First-principles data

Crystal & Case & Theory & Calculated energy band gap [eV] \\
\hline
black orthorhombic cesium lead iodide & biaxial ε$_∥$ = -0.75%, (001) plane & LDA & 2.42 \\